| compound | symmetry | system | theory | calculated widest gap in the density of states around E_F [eV] | calculated gap between the highest occupied and lowest unoccupied levels [eV] |
|---|---|---|---|---|---|
| GeSiO4 | Cmmm | neutral O interstitial, under +2% of biaxial strain in the (001) plane ({001} on the underlying tetragonal axes), 24-atom cell | PBE0@PBE | 5.511 | 5.511 |